Li₂Mn₃CuAs₃ (Pmmn) / r2SCAN / formation energy from the elements -0.5 eV/atom
GaAlF₄ (F-43m) / PBE / computed bandgap 5.2 eV
LuCrO3 (Pnma), transition: Néel / r²SCAN+U fit to orders / θ_CW (fit to energies of magnetic configurations) -73 K / width of the magnon spectrum from mapping the energies of magnetic orders onto a spin model 13 meV / spin-wave velocity (total-energy mapping) 4.7 km s⁻¹
KIr₄Ge₂ (Cmmm), spin-unpolarized / r2SCAN / volume per atom 19 Å^3/atom
NaAgTiF₆ (P-31c), compare: mixture / PBEsol / volume calculated with the PBEsol functional 14.43 Å^3/atom / E_form at the PBEsol level -2.732 eV/atom
LuRhBe (P63/mmc) / r2SCAN / density 9.61 g/cc / cohesive energy per atom 5.17 eV/atom / density of states at the Fermi level 0.554 per eV per atom
PtBe₅ (F-43m), compare: elements / LDA / volume V calculated within the local density approximation (LDA) 8.48 Å^3/atom / LDA-calculated formation enthalpy ΔH_f at 0 K -0.487 eV/atom
C14 TaMn₂ / r2SCAN / bulk modulus K 118 GPa
CsNb3O2N4 (Immm) / r²SCAN+rVV10 / volume per atom 16 Å^3/atom
Ru3SnB (Pm-3m) / PBE / density 10.21 g/cc / energy relative to competing phases 137 meV per atom / cohesive energy per atom 5.98 eV/atom / density of states at the Fermi level 1.20 per eV per atom
ZnTiN₂ (P3m1) / r2SCAN / total magnetic moment per atom 0.0 μ_B/atom
InMo₃Se₃ (P6₃/m) / r2SCAN / volume per atom 23 Å^3/atom